First-principles data

- Ru<sub>2</sub>Al<sub>3</sub> (#139), He<sub>i</sub> diffusion, easiest diffusion direction, lying in (001): RPBE + harmonic transition-state theory on rescaled r2SCAN geometries and vibrations (remark: not checked against measurements; most of the impurity would be trapped at vacancies, so a measured diffusivity would be lower; reaching this path from the most stable site may cost more) log10 of the diffusivity in m²/s (100 °C) -10.9, log10 of the diffusivity in m²/s (400 °C) -8.8, log10 of the diffusivity in m²/s (800 °C) -7.9, activation energy of diffusion (Arrhenius slope at 400 °C) 0.34 eV, log10 of the diffusion prefactor D0 in m²/s (400 °C) -6.3